Simulation summary

[DFT (PBEsol)] OH-terminated α-cristobalite SiO2(101) with 4.9 single Si-OH groups per nm², band of the N-N stretch of NH bonded to Hf and N (mixed with the symmetric N-C stretch of CH3 bonded to N; rock of CH3 bonded to N; one mode per cell) at the reacting site after the step O-HfCl3* + Me2NNH2 → O-HfCl2(NHNMe2)* + HCl (earlier: HfCl4 binds at O-H and loses Cl as HCl), cell area 1.6 nm² (remark: such values missed their lab check in r2SCAN+rVV10; the product may have lower forms): ω_harm = 1019 cm⁻¹